{"compound": "RuCuI6", "space_group": "C2/m", "method": "r2SCAN+U+rVV10", "minimum Ru–I interatomic distance [Å]": 2.69, "minimum Cu–I interatomic distance [Å]": 2.72}
{"compound": "PdY2O4", "space_group": "Pbca", "method": "r2SCAN", "minimum Pd–O interatomic distance [Å]": 2.04, "minimum Y–O interatomic distance [Å]": 2.21}
{"compound": "In3CuIr2Mg3", "space_group": "P-62m", "method": "r2SCAN", "minimum Cu–In interatomic distance [Å]": 2.69, "minimum Ir–In interatomic distance [Å]": 2.75, "minimum Mg–Ir interatomic distance [Å]": 2.84}
{"compound": "kröhnkite-type Na2Cd(SeO4)2·2H2O", "method": "r2SCAN", "minimum H–O interatomic distance [Å]": 0.98, "minimum Se–O interatomic distance [Å]": 1.63, "minimum Cd–O interatomic distance [Å]": 2.26, "minimum Na–O interatomic distance [Å]": 2.36}